Si(100)-(2×1), with one H on each dimer atom, band of the Si-H stretch of SiH bonded to three Si (2 modes per cell) at the reacting site before the step Si-H* + HfI4 → Si-HfI3* + HI, 1.2 nm² cell by PBEsol -> mean length of the stretching bonds 1.506 Å
α-cristobalite SiO2(101) with 4.9 single silanols per nm², band of the C-H stretch of CH2 bonded to C and N (the higher in wavenumber of 2 such; one mode per cell) at the reacting site after the step O-H* + Hf(NEtMe)4 → O-Hf(NEtMe)3* + HNEtMe, 1.6 nm² cell by rev-vdW-DF2 (remark: the product may have lower forms) -> mean length of the stretching bonds 1.106 Å